Computed values

We ran DFT-r2SCAN on an O atom (bonded to 3 In and 1 Zn; 3.64 Å from the defect) at interstitial H (charge -1; as a hydroxyl; nearest metals Ga at 2.3 Å, Ga at 2.4 Å, Zn at 2.4 Å, In at 2.6 Å and Zn at 2.7 Å) in InGaZnO$_4$ with an amorphous structure (remark: such values missed their lab check; a learned potential made the glass; it may ionize in a larger cell; metals trap two of the electrons, and in HSE06 such forms are almost never as stable as charge +1; includes a lasting rearrangement of the glass; the sign means little, as η is near 1) and found that its nuclear quadrupole coupling constant C_Q of ¹⁷O is -2.67 MHz and its quadrupolar asymmetry parameter η$_Q$ is 0.94.

We ran ωB97M-V//r2SCAN+rVV10 on the reaction [C7H17NO2Si]H* + Ru(EtCp)2 → [C7H17NO2Si]Ru(EtCp)* + EtCpH (Ru(EtCp)2 = bis(ethylcyclopentadienyl)ruthenium) at a full inhibitor layer of (3-aminopropyl)triethoxysilane (bound by APTES + H* → SiC7H18NO2* + C2H6O; 1.4 per nm²) on amorphous SiO$_2$ with 4.1×10¹⁴ OH/cm² (1.45 nm² surface unit cell) (remark: not checked against measurements; one patch of a glass that a learned potential made; the separated products may be too high; the slab has a lower form) and found that its reaction energy from the separated reactants to the separated products is 2.68 eV.

When Ca at an interstitial site in silicon-I (charge +2, atom: Si with 4 Si at 2.31 to 2.50 Å and 1 Ca at 2.58 Å, 2.6 Å from the defect) is calculated with r2SCAN ΔSCF (remark: such values missed their lab check; one k-point can split like atoms by about 0.3 eV; the frozen core may make Si's shifts 10 to 20% too large), the change in silicon 2p binding energy from its perfect-crystal value is 0.97 eV, the Si 2p initial-state CLS vs. defect-free bulk is 1.08 eV and the screening contribution to the Si 2p binding-energy shift with respect to the pristine crystal is -0.11 eV.

We ran rev-vdW-DF2//r2SCAN+rVV10 on Br adsorbed on clean Ru(0001), coverage 1.3 nm⁻² (surface unit cell of 0.76 nm²) (remark: r2SCAN+rVV10 missed its lab check on level shifts) and found that its electronic work function is 5.03 eV and its Φ(modified) − Φ(unmodified) is -0.20 eV.

We ran PBEsol ΔSCF on r2SCAN+rVV10 geometries on an O atom (bonded to H and C, and to Hf of the surface; donating an H bond to O) of intact adsorbed BuOH on amorphous HfO2 with 6.7 OH per nm² (coverage 0.84 per nm²) (remark: its lab check passed, but had no case like this; one small patch, and a learned potential made the glass) and found that its binding energy E$_b$ of the oxygen 1s level with respect to the vacuum level of the surface without adsorbates (calibrated to one measured line) is 537.48 eV and its O 1s relative binding energy (substrate line set to zero) is 2.97 eV.